Q: What does r2SCAN+U give for WScO$_{4}$ [#13]?
A: The volumetric mass density is 7.08 g/cm³ and the energy above the convex hull of competing phases is 35 meV per atom.

Task: estimate the DFT-r2SCAN result for Rh$_{3}$LuB$_{2}$ [#191].
Answer: volumetric mass density 10.88 g/cm³, energy above the convex hull of competing phases 2 meV per atom, cohesive energy 6.27 eV/atom and DOS at the Fermi level 0.35 per eV per atom

Task: estimate the r2SCAN+U result for Fe$_{6}$ZnHgCa$_{8}$Si$_{16}$O$_{48}$ [#5].
Answer: volumetric mass density 3.88 g/cm³ and energy above the convex hull of competing phases 35 meV per atom

Task: estimate the DFT-r2SCAN result for Gd3AuO6 [P-1].
Answer: volumetric mass density 9.01 g/cm³, energy above the convex hull of competing phases -14 meV per atom and cohesive energy 6.16 eV/atom

Q: What does DFT-r2SCAN give for La$_{4}$Ba$_{3}$O$_{9}$ [#146]?
A: The volumetric mass density is 5.84 g/cm³, the energy above the convex hull of competing phases is 55 meV per atom and the cohesive energy is 6.25 eV/atom.

Task: estimate the DFT-r2SCAN result for In$_{2}$Ti$_{5}$ [#12].
Answer: volumetric mass density 6.03 g/cm³, energy above the convex hull of competing phases 15 meV per atom, cohesive energy 4.23 eV/atom and DOS at the Fermi level 0.62 per eV per atom

Q: What does r2SCAN+rVV10 give for AlLa$_{3}$Ge$_{3}$ [#44]?
A: The volumetric mass density is 6.17 g/cm³, the energy above the convex hull of competing phases is 36 meV per atom, the cohesive energy is 4.95 eV/atom and the DOS at the Fermi level is 0.45 per eV per atom.

Task: estimate the DFT-r2SCAN result for HgAg$_{2}$GeSeS$_{3}$ [#8].
Answer: volumetric mass density 5.77 g/cm³, energy above the convex hull of competing phases 14 meV per atom and cohesive energy 2.96 eV/atom

Q: What does DFT-r2SCAN give for Y$_{8}$O [#164] (spin-unpolarized)?
A: The volumetric mass density is 4.60 g/cm³, the cohesive energy is 4.62 eV/atom and the DOS at the Fermi level is 1.604 per eV per atom.

Q: What does DFT-HSE06 give for RuTi$_{15}$Cu$_{8}$O$_{40}$ [#1]?
A: The volumetric mass density is 4.83 g/cm³ and the energy above the convex hull of competing phases is 65 meV per atom.

Q: What does r2SCAN+rVV10 give for Nb$_{2}$BC [#63]?
A: The volumetric mass density is 7.56 g/cm³, the energy above the convex hull of competing phases is 34 meV per atom, the cohesive energy is 7.64 eV/atom and the DOS at the Fermi level is 0.34 per eV per atom.

Q: What does r2SCAN+D4 give for Sb$_{2}$TeS$_{5}$ [#63]?
A: The volumetric mass density is 3.67 g/cm³ and the energy above the convex hull of competing phases is 115 meV per atom.

Q: What does r2SCAN+rVV10 give for GeSiTe$_{3}$ [#15]?
A: The volumetric mass density is 4.56 g/cm³, the energy above the convex hull of competing phases is 44 meV per atom and the cohesive energy is 3.29 eV/atom.

Q: What does DFT-r2SCAN give for Sc$_{5}$SbSe$_{4}$ [#71]?
A: The volumetric mass density is 5.14 g/cm³, the energy above the convex hull of competing phases is 44 meV per atom, the cohesive energy is 4.93 eV/atom and the DOS at the Fermi level is 0.57 per eV per atom.

Task: estimate the r2SCAN+rVV10 result for BiTbTe$_{3}$ [#160].
Answer: volumetric mass density 7.21 g/cm³ and energy above the convex hull of competing phases 25 meV per atom

Q: What does DFT-r2SCAN give for Co$_{12}$Ce$_{2}$Si$_{7}$ [#174]?
A: The volumetric mass density is 7.45 g/cm³, the energy above the convex hull of competing phases is 31 meV per atom, the cohesive energy is 5.08 eV/atom and the DOS at the Fermi level is 0.54 per eV per atom.

Q: What does r2SCAN+rVV10 give for In$_{4}$AsSe$_{3}$ [#139]?
A: The volumetric mass density is 6.66 g/cm³, the energy above the convex hull of competing phases is 80 meV per atom, the cohesive energy is 3.22 eV/atom and the DOS at the Fermi level is 0.33 per eV per atom.

Task: estimate the r2SCAN+rVV10 result for MgAcTe [#139].
Answer: volumetric mass density 6.25 g/cm³, energy above the convex hull of competing phases 242 meV per atom, cohesive energy 3.64 eV/atom and DOS at the Fermi level 0.65 per eV per atom

Q: What does r2SCAN+rVV10 give for Cu8Ge3 [P21/m]?
A: The volumetric mass density is 8.85 g/cm³, the energy above the convex hull of competing phases is 28 meV per atom, the cohesive energy is 4.08 eV/atom and the DOS at the Fermi level is 0.24 per eV per atom.

Q: What does DFT-r2SCAN give for Sn$_{3}$Zr$_{5}$O [#193]?
A: The volumetric mass density is 7.73 g/cm³, the energy above the convex hull of competing phases is 13 meV per atom, the cohesive energy is 5.68 eV/atom and the DOS at the Fermi level is 0.56 per eV per atom.

Task: estimate the DFT-r2SCAN result for TaLi$_{7}$O$_{6}$ [#146].
Answer: volumetric mass density 4.22 g/cm³, energy above the convex hull of competing phases 35 meV per atom and cohesive energy 4.95 eV/atom

Q: What does r2SCAN+rVV10 give for CdCs$_{2}$S$_{2}$ [#72]?
A: The volumetric mass density is 4.29 g/cm³, the energy above the convex hull of competing phases is -37 meV per atom and the cohesive energy is 3.03 eV/atom.

Task: estimate the r2SCAN+rVV10 result for MgRb$_{2}$O$_{2}$ [#72].
Answer: volumetric mass density 4.06 g/cm³, energy above the convex hull of competing phases 10 meV per atom and cohesive energy 3.71 eV/atom

Task: estimate the HSEsol result for Sn$_{24}$CuPb$_{7}$Te$_{32}$ [#8].
Answer: volumetric mass density 6.90 g/cm³ and energy above the convex hull of competing phases 14 meV per atom

Q: What does DFT-PBEsol give for rock-salt LaSe [#225]?
A: The volumetric mass density is 6.64 g/cm³, the energy above the convex hull of competing phases is -135 meV per atom and the DOS at the Fermi level is 0.64 per eV per atom.

Q: What does DFT-r2SCAN give for zirconium iron germanide (ZrFeGe₂) [Cmce]?
A: The volumetric mass density is 7.65 g/cm³, the energy above the convex hull of competing phases is 14 meV per atom, the cohesive energy is 5.00 eV/atom and the DOS at the Fermi level is 0.40 per eV per atom.

Task: estimate the DFT-r2SCAN result for WBi$_{17}$Y$_{6}$O$_{36}$ [#1].
Answer: volumetric mass density 7.79 g/cm³, energy above the convex hull of competing phases 108 meV per atom and cohesive energy 4.80 eV/atom

Task: estimate the DFT-r2SCAN result for Sn$_{2}$Mg$_{4}$La [#136].
Answer: volumetric mass density 4.43 g/cm³, energy above the convex hull of competing phases 19 meV per atom, cohesive energy 2.88 eV/atom and DOS at the Fermi level 0.31 per eV per atom

Q: What does DFT-r2SCAN give for Zr$_{2}$ScN$_{2}$ [#71]?
A: The volumetric mass density is 5.85 g/cm³, the energy above the convex hull of competing phases is 105 meV per atom, the cohesive energy is 6.59 eV/atom and the DOS at the Fermi level is 0.58 per eV per atom.

Task: estimate the r2SCAN+U+rVV10 result for Nb$_{2}$Ni$_{4}$O$_{9}$ [#60].
Answer: volumetric mass density 5.95 g/cm³ and energy above the convex hull of competing phases 16 meV per atom

Q: What does DFT-r2SCAN give for Ni$_{9}$LuGd$_{2}$ [#160]?
A: The volumetric mass density is 10.06 g/cm³, the energy above the convex hull of competing phases is 9 meV per atom, the cohesive energy is 4.87 eV/atom and the DOS at the Fermi level is 0.72 per eV per atom.

Task: estimate the r2SCAN+rVV10 result for La2W2O9 [P-1].
Answer: volumetric mass density 7.59 g/cm³, energy above the convex hull of competing phases 6 meV per atom and cohesive energy 6.99 eV/atom